DFT results

* non-crystalline HfO$_{2}$ with 6.7 surface OH groups per square nanometer, reaction O-H* + InMe3 → O-InMe2* + CH4 (InMe3 = trimethylindium) at a full inhibitor layer of (dimethylamino)trimethylsilane (bound by SiMe3(NMe2) + H* → SiC3H9* + C2H7N; 2.5 per nm²), 1.19 nm² slab cell, gas phase at 10 Pa: transition-state theory on optB88-vdW//r2SCAN+rVV10 (remark: not checked against measurements; one patch of a glass that a learned potential made; with estimated vibrations) common logarithm of the net per-site reaction rate in s⁻¹ at 150 °C, competition from other reactions ignored -1.8, common logarithm of the net per-site reaction rate in s⁻¹ at 250 °C, competition from other reactions ignored -2.2, common logarithm of the net per-site reaction rate in s⁻¹ at 350 °C, competition from other reactions ignored -2.4